formula & symmetry & system & functional & density of states within about 0.4 eV of the Fermi level [states/eV per atom] \\
\hline
BaPdRuSiGe & C222 & 2 + 2 superlattice & DFT (PBEsol) & 0.384 \\
Cd3 La1 & Fm-3m & - & r2SCAN meta-GGA & 0.375 \\